transition-state theory on optB88-vdW//r2SCAN+rVV10 (no better than guessing on published processes) run on disordered RuO₂ layer on Ru(0001) with 3.8 OH per nm² (a model of ruthenium's native oxide) versus amorphous SiO₂ with 4.1 OH per nm², initial uptake of tricarbonyl(1,3-cyclohexadiene)ruthenium with no inhibitor, precursor partial pressure 10 Pa (remark: r2SCAN+rVV10 missed its lab check on sticking probabilities; first steps on ideal surfaces, not a film's selectivity; one patch of a glass that a learned potential made; the limits are for a further step that takes 1 s or no time; the slab has a lower form; this approach missed its lab check on selectivity; uptake on SiO2 may be too low) finished: lower end of the estimated range of log10 of the oxidised Ru versus SiO₂ uptake-rate ratio at 150 °C = -2.4, lower end of the estimated range of log10 of the oxidised Ru versus SiO₂ uptake-rate ratio at 250 °C = -2.8, lower end of the estimated range of log10 of the oxidised Ru versus SiO₂ uptake-rate ratio at 350 °C = -2.4, upper bound of the log10 uptake-rate ratio of oxidised Ru to SiO₂ at 150 °C = 10.0, upper bound of the log10 uptake-rate ratio of oxidised Ru to SiO₂ at 250 °C = 10.6, upper bound of the log10 uptake-rate ratio of oxidised Ru to SiO₂ at 350 °C = 8.9